Simulation summary

Mg$_{12}$PtIn$_{3}$ (space group No. 123), Hg-for-In substitution (Hg$_{\mathrm{In}}$) (site 2 of 2), 1 in 6 by optB86b-vdW (remark: doubtful: it includes the strain energy of another functional's geometry) => substitution energy -0.3 eV